Calculations on MgPdAs (space group P4/nmm) with r2SCAN meta-GGA yield an electrons per atom (filled shells, Pd 4d) of 9.4, a band centre from the Fermi level (filled shells, Pd 4d) of -3.30 eV, an electrons per atom (filled shells, As 4s) of 1.7, a band centre from the Fermi level (filled shells, As 4s) of -11.44 eV, an electrons per atom (filled shells, As 4p) of 4.2 and a band centre from the Fermi level (filled shells, As 4p) of -3.52 eV. Calculations on ZrNbO4F (space group P222_1) with r2SCAN meta-GGA yield an electrons per atom (filled shells, Zr 4d) of 1.6, a band centre from the valence band top (filled shells, Zr 4d) of -3.80 eV, an electrons per atom (filled shells, Nb 4d) of 2.5, a band centre from the valence band top (filled shells, Nb 4d) of -3.49 eV, an electrons per atom (filled shells, O 2p) of 4.8 and a band centre from the valence band top (filled shells, O 2p) of -2.26 eV. Calculations on CsPb3Br7 (space group C2/m) with r2SCAN+rVV10 yield an electrons per atom (filled shells, Cs 5p) of 6.0, a band centre from the valence band top (filled shells, Cs 5p) of -6.92 eV, an electrons per atom (filled shells, Pb 6s) of 2.0, a band centre from the valence band top (filled shells, Pb 6s) of -6.48 eV, an electrons per atom (filled shells, Pb 6p) of 1.4 and an electrons per atom (filled shells, Br 4p) of 5.4. Calculations on RbGeTaSe5 (space group P-1) with r2SCAN+rVV10 yield an electrons per atom (filled shells, Rb 4p) of 6.0, a band centre from the valence band top (filled shells, Rb 4p) of -10.57 eV, an electrons per atom (filled shells, Ge 4s) of 1.3, a band centre from the valence band top (filled shells, Ge 4s) of -9.26 eV, an electrons per atom (filled shells, Ge 4p) of 2.3 and an electrons per atom (filled shells, Ta 5d) of 3.6. Calculations on LaNiPdGa2 (space group P4/nmm) with r2SCAN meta-GGA yield an electrons per atom (filled shells, Pd 4d) of 9.2, a band centre from the Fermi level (filled shells, Pd 4d) of -3.39 eV, an electrons per atom (filled shells, Ga 4s) of 1.2, a band centre from the Fermi level (filled shells, Ga 4s) of -6.48 eV, an electrons per atom (filled shells, Ga 4p) of 2.2 and a band centre from the Fermi level (filled shells, Ga 4p) of -2.65 eV. With r2SCAN meta-GGA, we obtain for W2Rh9Ga (space group P4/mmm) an electrons per atom (filled shells, W 5d) of 4.7, a band centre from the Fermi level (filled shells, W 5d) of -3.63 eV, an electrons per atom (filled shells, Rh 4d) of 8.2, a band centre from the Fermi level (filled shells, Rh 4d) of -3.10 eV, an electrons per atom (filled shells, Ga 4s) of 1.2 and a band centre from the Fermi level (filled shells, Ga 4s) of -6.84 eV. With r2SCAN meta-GGA, we obtain for Ba4Ir3NbO12 (space group R-3m) an electrons per atom (filled shells, O 2p) of 5.0 and a band centre from the valence band top (filled shells, O 2p) of -4.17 eV. With r2SCAN meta-GGA, we obtain for Y6Ag5Au (space group Cmmm) an electrons per atom (filled shells, Y 4d) of 2.1, a band centre from the Fermi level (filled shells, Y 4d) of -2.02 eV, an electrons per atom (filled shells, Ag 4d) of 9.7, a band centre from the Fermi level (filled shells, Ag 4d) of -5.24 eV, an electrons per atom (filled shells, Au 5d) of 9.6 and a band centre from the Fermi level (filled shells, Au 5d) of -5.03 eV. With r2SCAN meta-GGA, we obtain for Ra2AmOsO6 (space group Fm-3m) an electrons per atom (filled shells, O 2p) of 5.0 and a band centre from the Fermi level (filled shells, O 2p) of -4.07 eV. Calculations on NbPt12Ga3 (space group P4/mmm) with r2SCAN meta-GGA yield an electrons per atom (filled shells, Ga 4p) of 2.1 and a band centre from the Fermi level (filled shells, Ga 4p) of -4.98 eV. Calculations on Ba8Ag2Sn (space group P1) with r2SCAN meta-GGA yield an electrons per atom (filled shells, Ba 5p) of 6.0, a band centre from the Fermi level (filled shells, Ba 5p) of -14.55 eV, an electrons per atom (filled shells, Ag 4d) of 9.9, a band centre from the Fermi level (filled shells, Ag 4d) of -4.76 eV, an electrons per atom (filled shells, Sn 5s) of 1.8 and a band centre from the Fermi level (filled shells, Sn 5s) of -6.58 eV. Calculations on TiTaC (space group C2/m) with r2SCAN meta-GGA yield an electrons per atom (filled shells, Ti 3d) of 2.8, a band centre from the Fermi level (filled shells, Ti 3d) of -1.89 eV, an electrons per atom (filled shells, Ta 5d) of 3.8, a band centre from the Fermi level (filled shells, Ta 5d) of -2.57 eV, an electrons per atom (filled shells, C 2p) of 3.3 and a band centre from the Fermi level (filled shells, C 2p) of -3.97 eV. Calculations on Mg8Pd2Sn (space group C2/m) with r2SCAN meta-GGA yield an electrons per atom (filled shells, Pd 4d) of 9.7, a band centre from the Fermi level (filled shells, Pd 4d) of -3.60 eV, an electrons per atom (filled shells, Sn 5s) of 1.8, a band centre from the Fermi level (filled shells, Sn 5s) of -7.50 eV, an electrons per atom (filled shells, Sn 5p) of 4.3 and a band centre from the Fermi level (filled shells, Sn 5p) of -2.63 eV. Calculations on KCdScBr6 (space group P-31c) with r2SCAN+rVV10 yield an electrons per atom (filled shells, K 3p) of 6.0, a band centre from the valence band top (filled shells, K 3p) of -11.73 eV, an electrons per atom (filled shells, Cd 4d) of 10, a band centre from the valence band top (filled shells, Cd 4d) of -6.84 eV, an electrons per atom (filled shells, Sc 3d) of 1.5 and an electrons per atom (filled shells, Br 4p) of 5.5. With r2SCAN+U, we obtain for Ni2FeSbO6 (space group R3) an electrons per atom (filled shells, Ni 3d) of 8.2, a band centre from the valence band top (filled shells, Ni 3d) of -2.48 eV, an electrons per atom (filled shells, Fe 3d) of 5.6, a band centre from the valence band top (filled shells, Fe 3d) of -5.96 eV, an electrons per atom (filled shells, Sb 5s) of 0.7 and a band centre from the valence band top (filled shells, Sb 5s) of -8.45 eV. With r2SCAN+rVV10, we obtain for NaInGe2Cl8 (space group P-1) an electrons per atom (filled shells, Cl 3p) of 5.4 and a band centre from the valence band top (filled shells, Cl 3p) of -2.14 eV.